First-principles data

ωB97M-V//ωB97X-D3(BJ) gives gaseous Pd(PF3)3 (name: tris(trifluorophosphine)palladium) a Pd 4d weight in the hole orbital created by vertical ionization of 49 %, a P 3s weight in the hole orbital created by vertical ionization of 18 %, a P 3p weight in the hole orbital created by vertical ionization of 17 %, a F 2p weight in the hole orbital created by vertical ionization of 11 %, a vacated-MO fraction outside the free atoms' occupied AO shells (vertical ionization) of 5 % and a √⟨r²⟩ of the orbital emptied upon vertical ionization of 1.8 Å.